Calculated properties

Crystal, Symmetry, System, Theory, Remark, Result
(001)-oriented HfBa2O4 surface, I4/mmm, d_slab = 20.0 Å, r2SCAN+D3(BJ), "doubtful: the cell, or its vacuum, may be too small for this result", theoretical smallest direct gap 3.425 eV
Al3InAs3Sb, P1, "neutral Sb on the Al site (next to 2 As and 2 Sb), 32-atom simulation cell", HSE06, -, theoretical maximum gap around the Fermi energy 0.870 eV; theoretical electronic gap between occupied and empty levels 0.463 eV
SnNiPdTi, F-43m, "neutral Ni on the Pd site, supercell size: 32 atoms, reference: pure elements", MS-PBEl, doubtful: it includes the strain energy of another functional's geometry, formation energy E_f 0.31 eV
Hf3S2SeTe3, P31m, "neutral Se-on-Te antisite, 27-atom cell, from the pure elements", r2SCAN+rVV10, -, formation energy E_f -0.85 eV
Al4ScY, F-43m, "Mg-on-Sc substitution, 1/8 substitution", vdW-DF3-opt1, -, density of states within about 0.4 eV of the Fermi energy 0.549 states/eV per atom
(100)-oriented CdSr2PAs surface, Cmc21, d_slab = 8.7 Å, HISS+SOC, -, theoretical smallest direct gap 1.123 eV
(100)-oriented Au2RhSc surface, I4/mmm, d_slab = 7.8 Å, PBEsol, -, surface energy σ 1.88 J m⁻²
NaLiSiH6, P312, "neutral H vacancy, 72-atom cell", r2SCAN, -, total magnetic moment per cell 1 Bohr magnetons; largest local magnetic moment (spin contribution) 0.048 Bohr magnetons
Zn3Ca2Ge, Pmc21, -, HISS, -, theoretical band-gap energy 0.00 eV
(010)-oriented HgNaSe surface, C2/m, d_slab = 10.7 Å, r2SCAN, -, surface energy σ 0.25 J m⁻²
InPdSr, P31m, "neutral missing Sr atom, supercell size: 27 atoms, reference: pure elements", PBEsol, -, formation energy E_f 2.63 eV
(110)-oriented half-Heusler lithium magnesium nitride surface, -, d_slab = 5.3 Å, HSE06, -, surface energy σ 1.52 J m⁻²